crystal; symmetry; case; functional; remark; formation energy [eV]
MgGeN₂; R3m; neutral antisite Ge on the Mg sublattice, 28-atom cell, from the pure elements; DFT (PBEsol); -; 2.09
SnSe₂; -; neutral antisite Se on the Sn sublattice in a sheet, 36-atom cell, Sn-rich; PBE+D3(BJ); doubtful: it includes the strain energy of another functional's geometry; 2.12
HfW₅N₆; P-31m; neutral H in an interstitial position, 36-atom cell, from the pure elements; r2SCAN+SOC; doubtful: it includes the strain energy of another functional's geometry; 1.82
Sn3Ge7; Cm; neutral Ge-on-Sn antisite (site 1 of 3), 30-atom cell, Sn-rich; DFT (PBEsol); -; -0.37
GeSi₂; Imm2; neutral Ge vacancy, 30-atom cell, Si-rich; DFT-LDA; doubtful: it includes the strain energy of another functional's geometry; 3.74
Ge₂Si; P3m1; neutral Ge vacancy (site 7 of 8), 48-atom cell, Ge-rich; SCAN; doubtful: it includes the strain energy of another functional's geometry; 2.66
NbMoSe₄; P-3m1; neutral Se vacancy (site 3 of 4), 36-atom cell, from the pure elements; PET-OMat-S (machine-learned potential); doubtful: it includes the strain energy of another functional's geometry; 2.29
Ti₃CN₂; I4/mmm; neutral C vacancy, 30-atom cell, from the pure elements; SevenNet-l3i5 (machine-learned potential); -; 0.99